{"formula": "FeNiB2", "sg": "Pmn21", "case": "-1% biaxial strain in the (001) plane", "xc": "DFT (LDA)", "longest B bond length in the first coordination shell [Å]": 2.133, "relative change in the (001) interplanar spacing [%]": 0.858}
{"formula": "AlB3N4", "sg": "Pmm2", "case": "at 4 GPa", "xc": "PBE+D3(BJ)", "longest B bond length in the first coordination shell [Å]": 1.575, "volumetric change [%]": -9.132}